Simulation summary

PBEsol gives the calcium hafnium ruthenium oxide Ca2HfRuO6 (space group No. 12) an average Ca-site bond length (12 nearest neighbors) of 2.788 Å.